DFT results

Within DFT (PBEsol), Fe substituting for Ni in NiAl in R-3m (under +1.6% of biaxial strain in the (0001) plane ({111} on the underlying cubic axes), 1 in 16) (remark: doubtful: it includes the strain energy of another functional's geometry) is found to have a substitution energy E_sub of 0.73 eV.
O-site F (next to 2 Zr) in Pb2ZrTiO6 in Pm, No. 6 (1 in 18) was studied in AM05 (remark: doubtful: it includes the strain energy of another functional's geometry), where its substitution energy E_sub equals -0.13 eV.
Within DFT (PBE), Cl-site I (site 2 of 3) in Na4AgCl5 in Immm, No. 71 (1 in 15) is found to have a substitution energy E_sub of 0.87 eV.
Ge-site As in SnGe in P4/nmm, No. 129 (1 in 16) was studied in r2SCAN meta-GGA (remark: doubtful: it includes the strain energy of another functional's geometry), where its substitution energy E_sub equals 0.28 eV.
Re substituting for W in a sheet of WTe2 (1 in 12) was studied in DFT (PBEsol) (remark: doubtful), where its substitution energy E_sub equals 1.01 eV.
Within r2SCAN meta-GGA, Ti-site Nb (next to 2 C and 4 N) in Ti2CN in P4/mmm, No. 123 (1 in 16) is found to have a substitution energy E_sub of 1.29 eV.
Within rev-vdW-DF2, Bi-site Sb in GeBi2Te4 in R-3m, No. 166 (1 in 8) is found to have a substitution energy E_sub of 0.24 eV.
Cd-site Ga in SnCdSe2 in P4/mmm, No. 123 (1 in 8) was studied in DFT-LDA (remark: doubtful), where its substitution energy E_sub equals 0.09 eV.
Within PET-OMat-S+D3(BJ) (machine-learned potential), S-site P (next to 1 Mo and 2 W) in WMoSSe3 in Cm, No. 8 (1 in 4) is found to have a substitution energy E_sub of 1.45 eV.
Cs-site K in α-CsHF2 (1 in 8) was studied in DFT (PBEsol) (remark: doubtful: it includes the strain energy of another functional's geometry), where its substitution energy E_sub equals 0.12 eV.
Within MS2, P-site S (site 4 of 5) in In6P5As in P1, No. 1 (1 in 10) (remark: doubtful: it includes the strain energy of another functional's geometry) is found to have a substitution energy E_sub of 0.17 eV.
Cu substituting for Mn in MnZnS2 in P4/mmm (1 in 8) was studied in r2SCAN meta-GGA (remark: doubtful: it includes the strain energy of another functional's geometry), where its substitution energy E_sub equals 1.12 eV.